Calculated properties

Calculations on a 4-atom Cu cluster on α-cristobalite SiO2(101) with 4.9 single silanols per nm² (lowest form found, unreacted with the surface) with r²SCAN+rVV10 (remark: this method missed its lab check; may include a change of the surface itself; the flat form isn't level) yield a detachment energy of one atom to an isolated adatom of 2.06 eV.